Simulation summary

r²SCAN run on Na8VAs4 (Fd-3m) finished: V 3d orbital occupancy per atom = 3.8, band center ε_3d − EF of occupied V states = -1.99 eV, As 4s orbital occupancy per atom = 1.7, band center ε_4s − EF of occupied As states = -10.23 eV, As 4p orbital occupancy per atom = 4.5, band center ε_4p − EF of occupied As states = -2.11 eV
r²SCAN run on CaLaIn4 (F-43m, #216) finished: In 5p orbital occupancy per atom = 2.2, band center ε_5p − EF of occupied In states = -2.84 eV
r²SCAN run on Ti(PO4)F (C2/c, #15) finished: Ti 3d orbital occupancy per atom = 1.9, barycentre of the filled part of the Ti 3d band referenced to the valence band edge Ev = -4.02 eV, P 3p orbital occupancy per atom = 1.0, barycentre of the filled part of the P 3p band referenced to the valence band edge Ev = -5.03 eV, O 2p orbital occupancy per atom = 4.9, barycentre of the filled part of the O 2p band referenced to the valence band edge Ev = -2.71 eV
r2SCAN+rVV10 run on CsTl2NbBr8 (P2/m, #10) finished: Cs 5p orbital occupancy per atom = 6.0, barycentre of the filled part of the Cs 5p band referenced to the valence band edge Ev = -7.48 eV, Tl 6s orbital occupancy per atom = 1.9, barycentre of the filled part of the Tl 6s band referenced to the valence band edge Ev = -3.86 eV, Tl 6p orbital occupancy per atom = 0.9, Nb 4d orbital occupancy per atom = 3.6
r2SCAN+rVV10 run on Co2PdTa4S12 (C2/m, #12) finished: Co 3d orbital occupancy per atom = 7.7, band center ε_3d − EF of occupied Co states = -1.88 eV, Pd 4d orbital occupancy per atom = 8.8, band center ε_4d − EF of occupied Pd states = -3.15 eV, Ta 5d orbital occupancy per atom = 3.8, S 3p orbital occupancy per atom = 4.4
r²SCAN run on Sc2WB6 (P6/mmm, #191) finished: Sc 3d orbital occupancy per atom = 2.0, band center ε_3d − EF of occupied Sc states = -3.69 eV, W 5d orbital occupancy per atom = 4.7, band center ε_5d − EF of occupied W states = -4.16 eV, B 2p orbital occupancy per atom = 2.5, band center ε_2p − EF of occupied B states = -5.27 eV
r²SCAN run on Fe4Ni15Sn (P4/mmm, #123) finished: Fe 3d orbital occupancy per atom = 6.6, band center ε_3d − EF of occupied Fe states = -3.82 eV, Ni 3d orbital occupancy per atom = 8.8, band center ε_3d − EF of occupied Ni states = -2.38 eV, Sn 5s orbital occupancy per atom = 1.5, band center ε_5s − EF of occupied Sn states = -8.82 eV
r²SCAN run on Y13Co2 (P-1) finished: Y 4d orbital occupancy per atom = 2.0, band center ε_4d − EF of occupied Y states = -1.24 eV, Co 3d orbital occupancy per atom = 8.0, band center ε_3d − EF of occupied Co states = -1.93 eV
r²SCAN run on La3Cu2Zn2Si4 (Immm, #71) finished: La 5d orbital occupancy per atom = 2.3, band center ε_5d − EF of occupied La states = -2.54 eV, La 4f orbital occupancy per atom = 0.2, band center ε_4f − EF of occupied La states = -1.92 eV, Cu 3d orbital occupancy per atom = 9.7, band center ε_3d − EF of occupied Cu states = -3.53 eV
r²SCAN run on Sr2Ni4Ga3Si (P-4m2, #115) finished: Ni 3d orbital occupancy per atom = 8.9, band center ε_3d − EF of occupied Ni states = -1.83 eV, Ga 4s orbital occupancy per atom = 1.4, band center ε_4s − EF of occupied Ga states = -6.52 eV, Ga 4p orbital occupancy per atom = 2.5, band center ε_4p − EF of occupied Ga states = -2.61 eV
r²SCAN run on Ba3RhIn3 (C2/m, #12) finished: Ba 5p orbital occupancy per atom = 5.9, band center ε_5p − EF of occupied Ba states = -14.02 eV, Rh 4d orbital occupancy per atom = 8.7, band center ε_4d − EF of occupied Rh states = -1.82 eV, In 5s orbital occupancy per atom = 1.5, band center ε_5s − EF of occupied In states = -5.19 eV
r²SCAN run on In2P2O7 (P21/c, #14) finished: O 2p orbital occupancy per atom = 5.0, barycentre of the filled part of the O 2p band referenced to the valence band edge Ev = -3.68 eV